r2SCAN+U predicts that monoclinic U2(C2O4)F6·2H2O in C2/c has an average volume of uranium atoms by Bader partitioning of 15.3 Å³, an average volume of hydrogen atoms by Bader partitioning of 1.8 Å³, an average volume of carbon atoms by Bader partitioning of 5.2 Å³, an average volume of oxygen atoms by Bader partitioning of 16.1 Å³ and an average volume of fluorine atoms by Bader partitioning of 13.3 Å³.
r²SCAN predicts that orthorhombic As1 Co1 Zr1 in Pnma has an average volume of zirconium atoms by Bader partitioning of 13.7 Å³, an average volume of cobalt atoms by Bader partitioning of 12.8 Å³ and an average volume of arsenic atoms by Bader partitioning of 18.7 Å³.
r²SCAN predicts that monoclinic Ca3 Ge4 Ru2 in C2/m has an average volume of calcium atoms by Bader partitioning of 13.9 Å³, an average volume of ruthenium atoms by Bader partitioning of 22.6 Å³ and an average volume of germanium atoms by Bader partitioning of 24.8 Å³.
r2SCAN+rVV10 gives cubic F1 In2 La6 N1 in Fm-3m an average volume of lanthanum atoms by Bader partitioning of 26.2 Å³, an average volume of indium atoms by Bader partitioning of 42.2 Å³, an average volume of nitrogen atoms by Bader partitioning of 13.4 Å³ and an average volume of fluorine atoms by Bader partitioning of 11.3 Å³.
r2SCAN+rVV10 gives Fr2CoS2 in Ibam an average volume of francium atoms by Bader partitioning of 41.5 Å³, an average volume of cobalt atoms by Bader partitioning of 12.6 Å³ and an average volume of sulfur atoms by Bader partitioning of 32.7 Å³.
r²SCAN gives cubic Cr1 Mn1 Ta1 Ti1 in F-43m an average volume of titanium atoms by Bader partitioning of 10.0 Å³, an average volume of tantalum atoms by Bader partitioning of 17.0 Å³, an average volume of chromium atoms by Bader partitioning of 14.3 Å³ and an average volume of manganese atoms by Bader partitioning of 15.7 Å³.
r²SCAN predicts that orthorhombic Ge1 Ti2 Zr1 in Cmcm has an average volume of zirconium atoms by Bader partitioning of 18.3 Å³, an average volume of titanium atoms by Bader partitioning of 15.1 Å³ and an average volume of germanium atoms by Bader partitioning of 24.2 Å³.
r²SCAN gives monoclinic B2 Be1 Li2 O5 in C2/c an average volume of lithium atoms by Bader partitioning of 3.1 Å³, an average volume of beryllium atoms by Bader partitioning of 1.4 Å³, an average volume of boron atoms by Bader partitioning of 1.5 Å³ and an average volume of oxygen atoms by Bader partitioning of 15.5 Å³.
r²SCAN predicts that Sr2PtGa4Ge3 in P-4m2 has an average volume of strontium atoms by Bader partitioning of 19.2 Å³, an average volume of platinum atoms by Bader partitioning of 26.8 Å³, an average volume of gallium atoms by Bader partitioning of 18.4 Å³ and an average volume of germanium atoms by Bader partitioning of 24.3 Å³.
r²SCAN predicts that orthorhombic Ca1 Cu3 Zn2 in Cmcm has an average volume of calcium atoms by Bader partitioning of 14.8 Å³, an average volume of copper atoms by Bader partitioning of 17.3 Å³ and an average volume of zinc atoms by Bader partitioning of 16.0 Å³.
r²SCAN gives tetragonal Cu1 Mg2 Ni2 in P4/mbm an average volume of magnesium atoms by Bader partitioning of 6.0 Å³, an average volume of nickel atoms by Bader partitioning of 20.5 Å³ and an average volume of copper atoms by Bader partitioning of 18.4 Å³.
r²SCAN gives orthorhombic Ag7 Cl1 F2 S2 in Imm2 an average volume of silver atoms by Bader partitioning of 18.6 Å³, an average volume of sulfur atoms by Bader partitioning of 18.6 Å³, an average volume of chlorine atoms by Bader partitioning of 25.3 Å³ and an average volume of fluorine atoms by Bader partitioning of 11.9 Å³.
r2SCAN+rVV10 gives orthorhombic Na1 Nb1 O7 Se2 in Cmc21 an average volume of sodium atoms by Bader partitioning of 9.1 Å³, an average volume of niobium atoms by Bader partitioning of 9.0 Å³, an average volume of selenium atoms by Bader partitioning of 13.5 Å³ and an average volume of oxygen atoms by Bader partitioning of 15.1 Å³.
r²SCAN predicts that Ti8ZnC4 in C2/m has an average volume of titanium atoms by Bader partitioning of 11.5 Å³, an average volume of zinc atoms by Bader partitioning of 25.3 Å³ and an average volume of carbon atoms by Bader partitioning of 14.1 Å³.
r²SCAN predicts that BaPdP in P213 has an average volume of barium atoms by Bader partitioning of 26.4 Å³, an average volume of palladium atoms by Bader partitioning of 22.8 Å³ and an average volume of phosphorus atoms by Bader partitioning of 22.7 Å³.
r²SCAN predicts that orthorhombic Co2 In1 La1 in Pmma has an average volume of lanthanum atoms by Bader partitioning of 23.3 Å³, an average volume of cobalt atoms by Bader partitioning of 14.7 Å³ and an average volume of indium atoms by Bader partitioning of 27.9 Å³.
r²SCAN predicts that Gd2MgTl in Fm-3m has an average volume of gadolinium atoms by Bader partitioning of 24.1 Å³, an average volume of magnesium atoms by Bader partitioning of 21.9 Å³ and an average volume of thallium atoms by Bader partitioning of 39.9 Å³.
r2SCAN+U gives Ce2AtBr5 in Pm an average volume of cerium atoms by Bader partitioning of 20.9 Å³, an average volume of astatine atoms by Bader partitioning of 50.2 Å³ and an average volume of bromine atoms by Bader partitioning of 35.0 Å³.
r2SCAN+rVV10 predicts that tetragonal As2 O1 Sr4 in I4/mmm has an average volume of strontium atoms by Bader partitioning of 19.9 Å³, an average volume of arsenic atoms by Bader partitioning of 47.2 Å³ and an average volume of oxygen atoms by Bader partitioning of 15.8 Å³.
r²SCAN predicts that tetragonal Au2 Mg1 Zn2 in I4/mmm has an average volume of magnesium atoms by Bader partitioning of 6.5 Å³, an average volume of gold atoms by Bader partitioning of 27.0 Å³ and an average volume of zinc atoms by Bader partitioning of 13.3 Å³.
r²SCAN predicts that rhombohedral Ba2 O16 Ti7 in R-3 has an average volume of barium atoms by Bader partitioning of 20.4 Å³, an average volume of titanium atoms by Bader partitioning of 7.0 Å³ and an average volume of oxygen atoms by Bader partitioning of 11.8 Å³.
r²SCAN gives tetragonal Ag1 La2 Pd3 Si4 in P-4m2 an average volume of lanthanum atoms by Bader partitioning of 21.0 Å³, an average volume of palladium atoms by Bader partitioning of 20.4 Å³, an average volume of silver atoms by Bader partitioning of 18.9 Å³ and an average volume of silicon atoms by Bader partitioning of 16.2 Å³.
r²SCAN gives orthorhombic Ni1 Rh1 Ru1 Ta1 in Pmmm an average volume of tantalum atoms by Bader partitioning of 12.2 Å³, an average volume of nickel atoms by Bader partitioning of 11.6 Å³, an average volume of ruthenium atoms by Bader partitioning of 15.4 Å³ and an average volume of rhodium atoms by Bader partitioning of 15.6 Å³.
r2SCAN+rVV10 predicts that monoclinic In2 Se6 Ta2 Ti1 in C2/m has an average volume of indium atoms by Bader partitioning of 30.5 Å³, an average volume of titanium atoms by Bader partitioning of 9.8 Å³, an average volume of tantalum atoms by Bader partitioning of 14.1 Å³ and an average volume of selenium atoms by Bader partitioning of 28.4 Å³.